DFT results

At the DD-r2SCAN level, the Sr(Hf) defect in m-HfO2 (spin-polarized, total moment 2 μB at charge state +2 and 1 μB at charge state +1, not the lowest-energy structure but a metastable one at charge state +2) (remark: the host also self-traps holes; from an extrapolated curve; such barriers missed their lab check, and real ones can be far lower) shows a classical thermal barrier for hole capture from the 1D configuration-coordinate model, starting charge state +1 of 0.05 eV and a nonradiative hole capture barrier in the Marcus approximation, charge state +1 before capture of 0.06 eV.